DFT results

PdLu2 (I4/mmm, tetragonal), compare: structure by LDA against the same structure => LDA energy above the lower-energy polymorph in the trial report 92 meV/atom
CuPt (Pm-3m, cubic), compare: structure by LDA against the same structure => LDA energy above the lower-energy polymorph in the trial report 60 meV/atom
SrCN2 (I4/mcm), compare: structure by LDA against the same structure => LDA energy above the lower-energy polymorph in the trial report 7 meV/atom
rock-salt HfN, compare: structure by LDA against the same structure => LDA energy above the lower-energy polymorph in the trial report 16 meV/atom